Simulation summary

crystal  system  theory  remark  result
gas-phase ion-pair formation e⁻ + MgCp2(NH3) → MgCp(NH3)⁺ + Cp⁻ + e⁻  -  ωB97M-V//ωB97X-D3(BJ)  not checked against measurements  minimum energy thermochemically required for the reaction at 0 K 6.30 eV
amorphous Si<sub>3</sub>N<sub>4</sub> with 4.3 × 10¹⁴ F/cm² and 4.3 × 10¹⁴ NH/cm²  etch step (*N)2(*NH)SiF + HF(g) + HF(g) → (*N)(*NH)SiF2 + *NH + HF(g) (HF breaking the Si-N back bond (to *N), with a second HF as the proton's relay), Si site, starting coordination 1 F (1.59 Å) + 3 N (1.69, 1.80, 1.84 Å), rupture of the 1.80 Å bond, lateral cell area 1.16 nm²  r2SCAN+rVV10  not checked against measurements; a ligand bridges two atoms, which the equation doesn't show; its edge-sharing tetrahedra may be unusually reactive; one patch of a glass that a learned potential made; one site of one small amorphous model; the surface is metastable, as it has a lower form  net energy change from isolated reactants to isolated products -0.38 eV
amorphous In-Ga-Zn oxide (In:Ga:Zn = 10:1:1)  Zn atom (bonded to 4 O and 1 H; to 4 O without the defect; 2.19 Å from the defect) at interstitial H (charge -1; as H on metal; nearest metals In at 1.7 Å, Zn at 2.2 Å, Ga at 3.0 Å, In at 3.1 Å and In at 3.5 Å)  r2SCAN meta-GGA  not checked against measurements; a learned potential made the glass; usually not the lowest form at this charge; includes a lasting rearrangement of the glass; without the cell's charged background, about 0.2 eV higher per unit of positive charge; with the core hole its sign may differ  Zn 1s XPS binding energy shift (initial-state approximation) referenced to the mean of all Zn sites in the defect-free film -0.25 eV; initial-state Zn 1s core-level binding energy shift relative to the same atom in the defect-free structure 0.18 eV
monoclinic HfO<sub>2</sub>  calcium-tantalum pair (Ca<sub>Hf</sub>–Ta<sub>Hf</sub>), charge -2, spin 1/2, about C1 symmetry, nucleus: Ca with 7 O at 2.21 to 2.42 Å, part of the defect, 3.28 Å from the atom with the most spin  DD-PBE0 on HSE06 geometries  the isotropic part lacks core polarization  isotropic hyperfine coupling constant a<sub>iso</sub> of ⁴³Ca -0.36 MHz; anisotropic ⁴³Ca hyperfine constant b (A∥ = a + 2b) -0.14 MHz
Co(EtCp)2 adsorbed on Co/Si-terminated CoSi2(110)  -  detailed balance with unit sticking on r2SCAN+rVV10//rev-vdW-DF2  the same calculation in rev-vdW-DF2 missed its lab check on binding energies  log10 of the desorption rate constant in s⁻¹ at 200 °C 1.7; log10 of the desorption rate constant in s⁻¹ at 300 °C 4.7; log10 of the desorption rate constant in s⁻¹ at 400 °C 6.8
amorphous oxide with a metal composition of In:Ga:Zn = 3:1:1  O atom (of a hydroxyl; neighbours Zn at 1.98 Å (which has 4 O), In at 2.10 Å (5 O); H at 0.973 Å; 0.97 Å from the defect) at interstitial H (charge +1; as a hydroxyl; nearest metals Zn at 2.4 Å, In at 2.6 Å, In at 2.7 Å, In at 2.8 Å and In at 3.4 Å)  HSE06 on r2SCAN geometries  such values missed their lab check; a learned potential made the glass; the sign means little, as η is near 1  C_Q(¹⁷O) 6.09 MHz; quadrupolar asymmetry parameter η<sub>Q</sub> 0.94
a-In-Ta-O (In:Ta = 5:1) containing an H_i defect  averaged over sites  HSE06 (relaxed in HSE06) + transition-state theory with r2SCAN prefactors  a learned potential made the glass; not checked against measurements; in r2SCAN it would probably ionise first at most sites  order of magnitude (log10) of the per-second rate of the lowest-barrier H hop among the metals at 100 °C, charge state -1 0.1; order of magnitude (log10) of the per-second rate of the lowest-barrier H hop among the metals at 250 °C, charge state -1 3.9; order of magnitude (log10) of the per-second rate of the lowest-barrier H hop among the metals at 400 °C, charge state -1 6.0
diffusion of the pair of substitutional Cu and a vacancy on Ta sites along the (11-22) twin boundary in WC-type TaN  -  r2SCAN meta-GGA  not checked against measurements  diffusion barrier along [11-2-3] 2.79 eV